Calculated properties

Within DFT (r2SCAN), V4CN3 in Cmmm is found to have a near-Fermi-level density of states (DOS, window half-width ≈ 0.2 eV) of 0.745 states/eV per atom.

Within revPBE, Ni is found to have a near-Fermi-level density of states (DOS, window half-width ≈ 0.2 eV) of 1.731 states/eV per atom, a Fermi velocity averaged over the Fermi surface of 2.717 10⁵ m/s, a spin polarization around the Fermi energy of -79.78 %, a VRH shear modulus G of 88.59 GPa, a Young's modulus E in the Hill approximation of 228.7 GPa and a c11 of 256.2 GPa. In experiments on it, the shear modulus is 77 GPa, the Young's modulus is 200 GPa (fcc) and the C11 is 250 GPa (rounded values).

Al₄C₂Ge in R3m (at p = 2 GPa) was studied in DFT (LDA), where its near-Fermi-level density of states (DOS, window half-width ≈ 0.2 eV) equals 0.250 states/eV per atom.

Within DFT-PBE, WTi₄C₅ in R3̄m ((101̄0) in-plane biaxial strain of +3%, no out-of-plane cell relaxation) is found to have a near-Fermi-level density of states (DOS, window half-width ≈ 0.2 eV) of 0.250 states/eV per atom, a ΔE vs. the undeformed cell of 35.45 meV atom⁻¹ and a mean in-plane stress σ∥ (positive = tensile) of 17.41 GPa.

FeCo₂Mn in C2/m was studied in DFT (r2SCAN), where its near-Fermi-level density of states (DOS, window half-width ≈ 0.2 eV) equals 0.452 states/eV per atom, its Fermi velocity averaged over the Fermi surface equals 4.931 10⁵ m/s, its spin polarization around the Fermi energy equals -35.09 % and its maximum spin magnetic moment on a single atom equals 3.281 Bohr magnetons.

Within rev-vdW-DF2, NbMoSe₄ in P6̄m2 is found to have a near-Fermi-level density of states (DOS, window half-width ≈ 0.2 eV) of 0.474 states/eV per atom.

Within DFT-PBE, gamma-TiCu in P4/nmm is found to have a near-Fermi-level density of states (DOS, window half-width ≈ 0.2 eV) of 0.621 states/eV per atom and a Fermi velocity averaged over the Fermi surface of 3.802 10⁵ m/s.

Be₂TaVGa₂ in P6̄m2 was studied in DFT (LDA), where its near-Fermi-level density of states (DOS, window half-width ≈ 0.2 eV) equals 0.615 states/eV per atom.

NbTiN₂ in P4/mmm was studied in DFT-PBE, where its near-Fermi-level density of states (DOS, window half-width ≈ 0.2 eV) equals 0.455 states/eV per atom and its Fermi velocity averaged over the Fermi surface equals 8.045 10⁵ m/s.

A sheet of FeTe was studied in DFT (r2SCAN) (remark: doubtful), where its near-Fermi-level density of states (DOS, window half-width ≈ 0.2 eV) equals 0.497 states/eV per atom and its spin polarization around the Fermi energy equals 25.58 %.

Li₂VSe₂ in P4̄m2 was studied in DFT-PBEsol, where its near-Fermi-level density of states (DOS, window half-width ≈ 0.2 eV) equals 0.463 states/eV per atom, its spin polarization around the Fermi energy equals 98.99 % and its maximum spin magnetic moment on a single atom equals 2.354 Bohr magnetons.

TiMo in R-3m (at 3 GPa) was studied in AM05, where its near-Fermi-level density of states (DOS, window half-width ≈ 0.2 eV) equals 1.236 states/eV per atom and its Fermi velocity averaged over the Fermi surface equals 4.337 10⁵ m/s.

CoCuAl₂ in Fm3̄m (cell parameters taken from RhCuAl₂) was studied in DFT-PBE, where its near-Fermi-level density of states (DOS, window half-width ≈ 0.2 eV) equals 0.589 states/eV per atom, its Fermi velocity averaged over the Fermi surface equals 5.038 10⁵ m/s, its maximum spin magnetic moment on a single atom equals 0.000 Bohr magnetons, its unscreened plasma energy averaged over polarisation directions equals 5.733 eV and its direction-averaged resistivity scaling figure of merit (ρ0λ) equals 8.471 10⁻¹⁶ Ω m².

ZrVC₂ in R3̄m was studied in DFT (LDA), where its near-Fermi-level density of states (DOS, window half-width ≈ 0.2 eV) equals 0.423 states/eV per atom and its Fermi velocity averaged over the Fermi surface equals 4.161 10⁵ m/s.

Within r²SCAN+rVV10, Ir₃Pb₂Se₂ in R3̄m is found to have a near-Fermi-level density of states (DOS, window half-width ≈ 0.2 eV) of 0.268 states/eV per atom.

Cd₃P₂ in Pn3̄m was studied in DFT-PBEsol, where its near-Fermi-level density of states (DOS, window half-width ≈ 0.2 eV) equals 0.115 states/eV per atom.

Within DFT-PBE, TiMo₃C₄ in C2/m (-0.5% (001) biaxial strain) is found to have a near-Fermi-level density of states (DOS, window half-width ≈ 0.2 eV) of 0.438 states/eV per atom.

Within RPBE, NiAl₂ in I4/mmm (-0.5% (001) biaxial strain) is found to have a near-Fermi-level density of states (DOS, window half-width ≈ 0.2 eV) of 0.277 states/eV per atom, a Fermi velocity averaged over the Fermi surface of 7.731 10⁵ m/s, a ΔE vs. the undeformed cell of 0.463 meV atom⁻¹ and a mean in-plane stress σ∥ (positive = tensile) of -0.669 GPa.

Within DFT-PBEsol, Ta₆FeNi in Pm3̄ is found to have a near-Fermi-level density of states (DOS, window half-width ≈ 0.2 eV) of 0.732 states/eV per atom.

Mg₂CuZnO₄ in Amm2 was studied in DFT (LDA), where its near-Fermi-level density of states (DOS, window half-width ≈ 0.2 eV) equals 0.487 states/eV per atom, its spin polarization around the Fermi energy equals -85.21 % and its maximum spin magnetic moment on a single atom equals 0.580 Bohr magnetons.

Within r²SCAN+rVV10, TiW₃ in P2/m is found to have a near-Fermi-level density of states (DOS, window half-width ≈ 0.2 eV) of 0.831 states/eV per atom and a Fermi velocity averaged over the Fermi surface of 4.229 10⁵ m/s.

TiCoNiSi6 in P3m1 (+1% uniaxial strain along [11-20]) was studied in DFT (LDA), where its near-Fermi-level density of states (DOS, window half-width ≈ 0.2 eV) equals 0.272 states/eV per atom.

Within DFT (LDA), NbP in P6̄m2 is found to have a near-Fermi-level density of states (DOS, window half-width ≈ 0.2 eV) of 0.272 states/eV per atom and a Fermi velocity averaged over the Fermi surface of 3.075 10⁵ m/s.

ZrPd2NiGe4 in Pm was studied in RPBE, where its near-Fermi-level density of states (DOS, window half-width ≈ 0.2 eV) equals 0.476 states/eV per atom.

Within DFT (r2SCAN), AuCuSn₈ in C222 (+2% uniaxial strain parallel to [100]) (remark: doubtful) is found to have a near-Fermi-level density of states (DOS, window half-width ≈ 0.2 eV) of 0.432 states/eV per atom.

TaSi2C2Sn in Imm2 was studied in DFT (r2SCAN), where its near-Fermi-level density of states (DOS, window half-width ≈ 0.2 eV) equals 0.375 states/eV per atom.

Rh₃Co₂Al₅ in C2/m was studied in rSCAN, where its near-Fermi-level density of states (DOS, window half-width ≈ 0.2 eV) equals 0.329 states/eV per atom.

Within DFT (r2SCAN), Ta₃W₃N₄ in P4mm (+1% uniaxial strain parallel to [110]) is found to have a near-Fermi-level density of states (DOS, window half-width ≈ 0.2 eV) of 0.282 states/eV per atom, a ΔE vs. the undeformed cell of 2.123 meV atom⁻¹ and a uniaxial stress (+ tensile, − compressive) of 5.973 GPa.

Ta₆GaPb in Pm3̄ was studied in revPBE, where its near-Fermi-level density of states (DOS, window half-width ≈ 0.2 eV) equals 1.388 states/eV per atom.

Within DFT (LDA), TiNb₃Co₄ in P4/mmm (+2% (001) biaxial strain) is found to have a near-Fermi-level density of states (DOS, window half-width ≈ 0.2 eV) of 1.630 states/eV per atom and a maximum spin magnetic moment on a single atom of 0.007 Bohr magnetons.

Within rev-vdW-DF2, C49 HfSi₂ in Cmcm is found to have a near-Fermi-level density of states (DOS, window half-width ≈ 0.2 eV) of 0.245 states/eV per atom.

Within DFT-PBE, Ti₂VS₂Se₄ in P3m1 is found to have a near-Fermi-level density of states (DOS, window half-width ≈ 0.2 eV) of 0.341 states/eV per atom, a spin polarization around the Fermi energy of 33.51 % and a maximum spin magnetic moment on a single atom of 1.384 Bohr magnetons.